Simulation summary

| Crystal | System | Functional | Remark | ΔE_seg for the most stable segregation site, bulk Si substitutional reference (negative = attractive) [eV] |
|---|---|---|---|---|
| As substituting for Si at the Σ19 (331)[1-10] symmetric tilt grain boundary in diamond-cubic Si | charge 0, one solute atom per 0.97 nm² | DFT (PBEsol) | not checked against measurements; a carrier is delocalized, so it depends on the cell's size | -0.20 |